Computed values

Ruddlesden-Popper-type Sr<sub>5</sub>Zr<sub>4</sub>O<sub>13</sub>, stress-free, space group Cmc2_1, ideal Ruddlesden-Popper cell axes a ≤ b, single domain at 0 K and fixed strain; r2SCAN+rVV10 with PBEsol's Born charges and ε∞ (remark: not checked against measurements); static dielectric tensor component ε<sub>aa</sub>: 32.0; zero-frequency dielectric constant for E ∥ b: 32.0; static dielectric constant along c: 23.2